compound	case	method	smallest Wiberg bond order among the Te–F bonds	largest Wiberg index of any bond between tellurium and fluorine	Wiberg bond order between Te and the oxo ligand	Te–hydroxido Wiberg BO
aqueous species TeOF5(OH)²⁻	seven-coordinate pentagonal bipyramid, singlet spin state	ωB97M-V/SMD//B3LYP-D4 with no outer waters	0.38	0.39	1.00	0.65